Computed values

r2SCAN+D4 gives the (010) facet of InAl2As3 [Cc] (12.3 Å slab) an electron affinity of 3.98 eV. HSE06 gives CoPdPt3Ni4 [Fmm2] a density of states within about 0.4 eV of the Fermi level of 0.384 states/eV per atom, a spin polarisation near the Fermi level of -28.93 % and a largest spin moment on one atom of 2.372 μB. PBEsol+U predicts that neutral Vac_Rb in Rb2CdNiF6 [Fm-3m] (cell size N_atoms = 30) (remark: not the ground state; doubtful: the moment doesn't fit the electron count, so bands are partly filled on this k-mesh) has a net spin moment of the cell of 6.761 μB and a largest spin moment on one atom of 1.996 μB. PET-OMat-S (machine-learned potential) predicts that neutral Sc_Ir in Sc3Ir2NiSn3 [P31m] (27-atom supercell, referenced to the pure elements) has a formation energy of 1.78 eV. HSE06 gives the (110) facet of Mg2NiCu [Fm-3m] (4.3 Å slab) a density of states within about 0.2 eV of the Fermi level of 0.336 states/eV per atom. PET-OMAD-S (machine-learned potential) predicts that neutral Vac_Pd (site 1 of 2) in Ba8Pt2Pd3 [C2/m] (26-atom supercell, referenced to the pure elements) has a formation energy of 0.45 eV. HSE06 predicts that Fe2NiAs [I4/mmm] has a calculated band gap of 0.00 eV. mBEEF predicts that neutral Vac_Sb (site 4 of 4) in Sb2STe2 [Cm] (30-atom supercell, referenced to the pure elements) (remark: doubtful: it includes the strain energy of another functional's geometry) has a formation energy of 1.48 eV. PBEsol predicts that CsCuAs [P-1] has a density of states within about 0.4 eV of the Fermi level of 0.616 states/eV per atom. TM gives the (010) facet of TaNbN [P2_1/m] (7.7 Å slab) (remark: doubtful: it includes the strain energy of another functional's geometry) a surface energy of 3.11 J/m2. r2SCAN gives a neutral Fe interstitial in ZrFe3Ge2 [P63/mmc] (36-atom cell, from the pure elements) a formation energy of 0.82 eV. HSE06 predicts that Si_Ga (11-fold site) in Ti2RhGa3 [P6_3/mmc] (sublattice concentration 1/18) has a density of states within about 0.4 eV of the Fermi level of 0.384 states/eV per atom. PBEsol gives V4ZnAlC2 [P-6m2] a volume of 11.7 Å³/atom. r2SCAN gives neutral O_i in KTe3O6F [R-3] (44-atom supercell, referenced to the pure elements) a formation energy of 0.29 eV. LDA gives the (100) facet of V5Al [Cmmm] (6.4 Å slab) (remark: doubtful: it includes the strain energy of another functional's geometry) a surface energy of 2.74 J/m2. HSE06 gives the (100) facet of Rh8Pd [I4/mmm] (8.0 Å slab) a work function of 4.29 eV. BLYP predicts that Pb_Mg in Mg4IrCu [I422] (sublattice concentration 1/32) (remark: doubtful: it includes the strain energy of another functional's geometry) has a substitution energy of 1.13 eV. HSE06 predicts that the (0001) surface of Ta4Mo3 [R-3m] (19.6 Å film) has a calculated band gap of 0.00 eV. HSE06 predicts that Fe4Rh5Zn [P4/mmm] has a net magnetic moment of 1.88 μB/atom. r2SCAN predicts that PtPd3Au2 [P4/mmm] has a density of states within about 0.4 eV of the Fermi level of 1.045 states/eV per atom. HSE06 predicts that neutral Ti_Ni in Ti2PtNiCu2Al2 [P-4m2] (32-atom supercell, referenced to the pure elements) (remark: doubtful: it includes the strain energy of another functional's geometry) has a formation energy of 1.75 eV. HSE06+D3(BJ) predicts that a nanosheet of ThOPo [P4/nmm] (1-layer) has an ionization energy of 5.52 eV. PBEsol predicts that WRhPt [Imm2] has a bulk modulus of 320 GPa. PET-OMat-S (machine-learned potential) predicts that Ti10Zn8AlGa [I4/mmm] has a volume of 15.6 Å³/atom.